DFT results

Within PBEsol, the tetragonal Sc5ZrIn4 (110) surface (space group P4/mmm) (9.3 Å film) is found to have a surface energy of 1.20 J/m2.